DFT (r2SCAN) predicts that monoclinic Sc₈AgGa₂ intermetallic in C2/m has an electronic density of states near the Fermi level (within about 0.4 eV) of 1.119 states/eV per atom.